DFT results

r2SCAN meta-GGA run on α-sodium aluminum hydride, (112) slab, H termination above H, from the bulk band edges finished: electron affinity = 1.8 eV
r2SCAN+rVV10 run on C14H16CdN2O6S (#15), (001) slab, H termination above 2 O, from the bulk band edges finished: electron affinity = 3.3 eV
r2SCAN+rVV10 run on C12H10Dy2O16 (P-1), (100) surface, ending in H over H, HO (out of DyCHO3), O (out of HO), H (out of HO), O, DyCO2 (out of DyCHO3), H and 2 C, from the bulk band edges (remark: 4f levels left out) finished: electron affinity = 2.2 eV
HSE06 hybrid DFT run on cesium lead carbonate fluoride (#187), (0001) slab, CsF termination above PbCO3, from the bulk band edges finished: electron affinity = -0.7 eV
r2SCAN+rVV10 run on BaAg2GeSeS3 (#1), (11-1) slab, Ag termination above 2 S, from the bulk band edges finished: electron affinity = 3.9 eV
HSE06 hybrid DFT run on zinc phosphorus triselenide (#148), (10-14) slab, Se (out of ZnSe2) termination above ZnSe (out of ZnSe2) and P, from the bulk band edges finished: electron affinity = 3.9 eV
r2SCAN+rVV10 run on Rb3SmP2S8 (#4), (10-1) slab, Rb termination above S, from the bulk band edges (remark: 4f levels left out) finished: electron affinity = 2.0 eV
r2SCAN+rVV10 run on zinc telluride, (100) slab, a half-occupied layer of Zn termination above Te, from the bulk band edges finished: electron affinity = 3.3 eV [experiment: ZnTe (zincblende, F-43m): electron affinity = 3.53 eV]
r2SCAN+rVV10 run on ordered CdTe0.5Se0.5 (#122), (001) slab, a half-occupied layer of Cd termination above TeSe, from the bulk band edges finished: electron affinity = 4.4 eV
HSE06 hybrid DFT run on bowieite (rhodium(III) sulfide), (100) slab, S termination above Rh, from the bulk band edges finished: electron affinity = 4.5 eV
r2SCAN meta-GGA run on BaMgF4 (Cmc21), (110) surface, ending in F over Mg, from the bulk band edges finished: electron affinity = 0.5 eV
HSE06 hybrid DFT run on YInO3 (Pnma), (001) surface, ending in O over 2 O and Y, from the bulk band edges finished: electron affinity = 2.1 eV
HSE06 hybrid DFT run on Al4TiO8 (C2/m), (71-1) surface, ending in Al4TiO8 over Al4TiO8, from the bulk band edges finished: electron affinity = 4.6 eV
HSE06 hybrid DFT run on Sr2Ga2O5 (Pbca), (100) surface, ending in half a plane of Sr2O2 over Ga, O, O, O, Ga, SrO, SrO, Ga, O, O, O, Ga, Sr2O2 and Ga, from the bulk band edges finished: electron affinity = 1.1 eV
r2SCAN meta-GGA run on bismuth scandate (#15), (20-1) slab, a half-occupied layer of Sc termination above Bi, from the bulk band edges finished: electron affinity = 1.8 eV
r2SCAN+rVV10 run on Hg2SnSe4 (I-4), (110) surface, ending in half a plane of Se over Se and HgSn, from the bulk band edges finished: electron affinity = 5.5 eV